First-principles data

Si–N bond cleavage in the silicon oxynitride cluster model Si(OSiH3)(NH2)2-NHSiH3 by F⁻ in aqueous solution (microsolvated by 3 extra waters, 1 mol/L etchant, associative route) was studied in ωB97M-V/C-PCM//B3LYP-D4 (remark: this method missed its lab check), where its Gibbs energy change ΔG for forming the prereaction complex from the separated reactants at 25 °C equals 33.6 kJ/mol, its free energy of the Si–F bond-forming transition state TS1 relative to the isolated reactants at 25 °C equals 54.9 kJ/mol, its Gibbs energy change from the separated reactants to the first intermediate (adduct) at 25 °C equals 27.4 kJ/mol, its Gibbs free energy of the second intermediate (adduct) relative to the separated reactants at 25 °C equals 71.8 kJ/mol, its ΔG(TS3, Si–N cleavage) vs. separated reactants at 25 °C equals 78.7 kJ/mol and its product-complex free energy at 25 °C, referenced to the free reactants equals 11.8 kJ/mol.